Computed values

Compound & Case & Method & Remark & Result \\
\hline
reconstructed clean C54-TiSi$_2$(001) after adsorption of 11.5 F per nm² & removal of one surface atom as TiF4(g), 1.57 nm² slab cell & rev-vdW-DF2//r2SCAN+rVV10 & not checked against measurements; a rebuilt layer, which a real surface needn't reach; an upper bound & energy cost of removal at the easiest site found, with any ligands abstracted from the surface 3.09 eV \\
tetragonal (P42/nmc) HfO2 with Gd on 6.25% of the cation sites and compensating vacancies on 1.56% of the O sites & clamped to the polar phase's (001) plane at -1% biaxial strain, in its own lowest orientation, one quasi-random Hf30Gd2O63 cell & r2SCAN+rVV10 & this method missed its lab check; the tetragonal cell is distorted, and is tetragonal only on average & ΔE relative to the polar Pca2_1 film 42.1 meV per formula unit \\